DFT results

| Compound | Symmetry | Method | Result | lab value |
|---|---|---|---|---|
| orthorhombic LiAl₃GeSb₂ | #44 | r²SCAN | formation enthalpy -0.28 eV atom⁻¹ | - |
| Ni2Pt | Immm | phonons alone in PBEsol, with the spins held in order, at 300 K | electron-phonon resistivity ρ_e-ph at room temperature 3.55 μΩ·cm; mean free path of conduction electrons at room temperature limited by lattice vibrations alone 38.7 nm | - |
| La2Sc2TeSe5 | Amm2 | r²SCAN | ε_∞ 9.25 | - |
| cubic KBi₃ | #221 | isotropic Eliashberg theory in PBEsol, with spin-orbit coupling | superconducting transition temperature from isotropic Eliashberg theory including spin-orbit coupling 8.9 K | - |
| trigonal InGa₂P₃ | #156 | r2SCAN+rVV10 | shear modulus μ 47 GPa; E-modulus 118 GPa | - |
| rhombohedral PbSn₃O₈ (112̄0) | #148 | r2SCAN+rVV10 | surface formation energy 1.68 J/m2 | - |
| tetragonal GaHfNbO₆ | #82 | HSE | volume 11.4 Å^3/atom | - |
| MgH2 | P-3m1 | r2SCAN+rVV10 | bulk modulus B 23 GPa | MgH2 (distorted CaF2 type): bulk modulus = 47.4 GPa |